Q: What does PBE give for Na2H2SbBr (Pm, monoclinic)?
A: The formation energy from the elements is -0.47 eV per atom.

Task: estimate the PET-OMat-S (machine-learned potential) result for cubic CsPbCl3 (Pm-3m, cubic).
Answer: formation energy from the elements -1.70 eV per atom